At the r2SCAN level, Au7Cd16Na6 in Fm-3m shows an unscreened plasma energy of the conduction electrons of 3.99 eV, an energy of the lowest-lying plasmon of 7.48 eV, a negative of the ratio of the real to the imaginary part of the permittivity at 633 nm of 1.0, a solar-weighted absorptance of an optically thick sample of 23 %, a visible light transmittance of a 10 nm film of 23 % and an average interband ε₂ between 800 and 2500 nm of 51.